Computed values

Stillinger-Weber (force field) predicts that HgZnSeTe in P1, triclinic (P1-ordered, unlike-pair fraction 58%) has a bulk modulus of 57 GPa.
DFT-PBEsol predicts that HfTi₂GeO₈ in Cmmm, orthorhombic has a bulk modulus of 225 GPa.
DFT-HSE06 predicts that Co₄Zn₃Sn in I4/mmm, tetragonal has a bulk modulus of 173 GPa.
PET-OMat-S (machine-learned potential) predicts that K₂ZrF₆ in P-62m, hexagonal (at the lattice parameters of K₂UF₆) has a bulk modulus of 28 GPa.
MACE-MPA-0 (machine-learned potential) predicts that Sc₃CoAl in P6₃/mmc, hexagonal has a bulk modulus of 69 GPa.
DFT-r2SCAN predicts that CoAg₇ in Fm-3m, cubic (at the lattice parameters of CoPd₇) (remark: doubtful) has a bulk modulus of 215 GPa.
DFT-r2SCAN predicts that Sc₄PtNi₂Al in R-3m, rhombohedral has a bulk modulus of 111 GPa.
DFT-PBEsol gives Sn₄As₃P in Pm-3m, cubic a bulk modulus of 76 GPa.
MACE-MPA-0 (machine-learned potential) predicts that TiNb₂AlC₂ in P6₃/mmc, hexagonal has a bulk modulus of 222 GPa.
DFT-r2SCAN gives Zr₃Pd in Pm-3n, cubic a bulk modulus of 119 GPa.
DFT-PBEsol gives NiAg6Al in P4/mmm a bulk modulus of 128 GPa.
DFT-HSE06 gives V₃NiN in Pm-3m, cubic (remark: doubtful: a missing or small moment may come from starting with too little spin, or none) a bulk modulus of 261 GPa.
SevenNet-l3i5 (machine-learned potential) predicts that Rb₂TiF₅ in P4/mmm, tetragonal has a bulk modulus of 19 GPa.
PET-OMat-S (machine-learned potential) gives PuZn₂ in Fd-3m, cubic a bulk modulus of 57 GPa.
PET-OMAD-S+D3(BJ) (machine-learned potential) predicts that GaAs₃Sb₄Se₄Te₈ in Pm, monoclinic has a bulk modulus of 55 GPa.
MACE-MPA-0 (machine-learned potential) predicts that Ce2CuO4 in I4/mmm has a bulk modulus of 141 GPa.
MACE-MPA-0 (machine-learned potential) predicts that Mn4PdPt in Amm2 has a bulk modulus of 90 GPa.
DFT-r2SCAN gives NpN in P6₃mc, hexagonal (remark: doubtful) a bulk modulus of 118 GPa.
SevenNet-0 (machine-learned potential) predicts that La3Au2Si4 in C2/m has a bulk modulus of 94 GPa.
MACE-MPA-0 (machine-learned potential) predicts that HgAl₄P₄Te in R3m, rhombohedral has a bulk modulus of 80 GPa.
PET-MAD-S 1.6 (machine-learned potential) predicts that CaAgTeF in P4/nmm, tetragonal has a bulk modulus of 58 GPa.
CHGNet 0.3.0+D3(BJ) (machine-learned potential) gives Sr₃Al₃Si₂SbO₁₄ in P321, trigonal a bulk modulus of 101 GPa.
DFT-HSE06 gives CdAuF5 in P-1 (on the lattice of CaAuF5) a bulk modulus of 15 GPa.
PET-OMat-S (machine-learned potential) gives Ni₈Bi₂P in Immm, orthorhombic a bulk modulus of 131 GPa.